Simulation summary

## Rh3 V2 (Immm, orthorhombic), (010) surface, 3.6 Å slab
r²SCAN results
workfunction: 4.4 eV

## Pd1 V1, film, in (001) orientation,, with a thickness of about 12 Å
vdW-DF-cx results
workfunction: 4.7 eV

## Pd1 Rb2 Se2 (Immm, orthorhombic), (100) surface, 5.7 Å slab
LDA results
remark: doubtful
workfunction: 3.0 eV

## Ca1 Mg4 Pd2 (P4$_2$/mnm, tetragonal), (001) surface, 8.8 Å slab
SCAN+rVV10 results
workfunction: 3.8 eV

## Mo1 Nb1 Se6 W1 (Cm, monoclinic), two-dimensional crystal, 2 layers thick
HSE06+D3(BJ) results
workfunction: 5.6 eV

## divanadium trisulfide (R$\bar{3}$c, rhombohedral), (11$\bar{2}$0) surface, 5.6 Å slab
HSE06 results
remark: doubtful: a missing or small moment may come from starting with too little spin, or none
workfunction: 5.1 eV

## Au6AgIn3 (P21/m), (100) surface, 8.2 Å film
r²SCAN+SOC results
workfunction: 4.3 eV

## Nb2 Ru1 (P$\bar{3}$m1, trigonal), (10$\bar{1}$0) surface, 15.6 Å slab
LDA results
workfunction: 4.2 eV

## CaAuAs (P-6m2), (11-20) surface, 19.5 Å film
PBEsol results
workfunction: 3.9 eV

## Ge1 Nb1, film, in (001) orientation,, with a thickness of about 10 Å
r²SCAN results
workfunction: 4.1 eV

## MgZrNi2, (010) film, about 10 Å thick (on the ordered crystal's own axes), with Zn for the outermost Mg
r²SCAN results
workfunction: 3.8 eV

## Co1 Nb2 Si2 (C2/m, monoclinic), (010) surface, 5.5 Å slab
HSE12s results
workfunction: 4.5 eV

## Al5 Au1 La1 Pt1 (Imm2, orthorhombic), (100) surface, 8.3 Å slab
TM results
workfunction: 4.2 eV

## Co3 Mo2 Si4 (Imm2, orthorhombic), (100) surface, 7.7 Å slab
PBEsol results
workfunction: 4.7 eV

## Pd2 Zn2 Zr1 (P4/mbm, tetragonal), (100) surface, 11.0 Å slab
BEEF-vdW results
workfunction: 4.6 eV

## Al3 Pt4 Zn1 (I4/mmm, tetragonal), (100) surface, 8.0 Å slab
HSE06 results
workfunction: 4.7 eV

## Fe2 Ni1 (Pnma, orthorhombic), (100) surface, 10.0 Å slab
BLYP results
workfunction: 3.4 eV

## Ba1 Bi3 (Pm$\bar{3}$m, cubic), (311) surface, 4.6 Å slab
r²SCAN+SOC results
workfunction: 2.7 eV

## IrAl2 (Cmcm), (001) surface, 23.1 Å film
BEEF-vdW results
workfunction: 4.4 eV

## Sb1 Te1 U1 (P4/nmm, tetragonal), (100) surface, 6.4 Å slab
PBEsol results
workfunction: 4.0 eV

## C5 Ta4 W1 (I4/mmm, tetragonal), (001) surface, 11.0 Å slab
MS0 results
remark: doubtful
workfunction: 3.4 eV

## La2 O1 (P4/mmm, tetragonal), (110) surface, 5.1 Å slab
PBEsol results
workfunction: 2.3 eV

## Ni1 Pd1 Sn4 (P2$_1$/c, monoclinic), (010) surface, 3.5 Å slab
HSE03 results
workfunction: 4.2 eV

## Ag1 In4 (I4/mmm, tetragonal), (110) surface, 4.6 Å slab
WC results
workfunction: 3.9 eV

## hafnium monoboride (Cmcm, orthorhombic), (100) surface, 10.5 Å slab
HSEsol results
workfunction: 3.8 eV

## neptunium dodecaboride (Fm$\bar{3}$m, cubic), (001) surface, 7.4 Å slab
PBEsol results
workfunction: 5.2 eV

## Al2 Hf1 Pd3 (P$\bar{3}$m1, trigonal), (10$\bar{1}$0) surface, 7.7 Å slab
PBEsol results
workfunction: 3.7 eV

## CuAlGe (F-43m), (110) surface, 8.1 Å film
r²SCAN results
workfunction: 4.5 eV

## tungsten diarsenide (Cmc2$_1$, orthorhombic), (010) surface, 17.6 Å slab
PBEsol results
workfunction: 4.9 eV

## Fe1 Si2 Zr2 (P4/mbm, tetragonal), (100) surface, 6.1 Å slab
PBEsol results
workfunction: 3.7 eV

## Hf1 N5 Y4 (I4/m, tetragonal), (110) surface, 16.0 Å slab
LDA results
workfunction: 1.3 eV

## Mo3 W4 (C2/m, monoclinic), (110) surface, 13.0 Å slab
PBEsol results
workfunction: 4.6 eV